Calculated properties

r²SCAN shifted to the HSE06 gap predicts that Lu2MoO6 in C2/c has a direct optical absorption onset E_onset at 1 μm⁻¹ of 3.78 eV, a calculated onset–gap separation (E_onset − E_gap) of 0.59 eV, a direct optical absorption onset E_onset at 10 μm⁻¹ of 4.28 eV, a direct-transition absorption coefficient α(589 nm) of 0.00 per μm and an ideal solar conversion efficiency of a 0.5 micron thick PV cell without phonon-assisted absorption of 0.5 %.